Calculated properties

formula, symmetry, method, remark, onset of direct absorption at 1 per μm [eV], calculated onset above band gap [eV], onset of direct absorption at 10 per μm [eV], direct absorption at 589 nm [per μm], efficiency of an ideal solar cell 0.5 μm thick by direct absorption [%]
triclinic C32H37BrO5, "P1, No. 1", r2SCAN+rVV10 shifted to the HSE06 gap, -, 3.86, 0.04, 4.46, 0.00, 0.1
hexagonal K4Er(P3O9)2Cl·3H2O, "P6_3/m, No. 176", r2SCAN shifted to the HSE06 gap, 4f levels left out, 6.99, 0.50, 8.86, 0.00, 0.0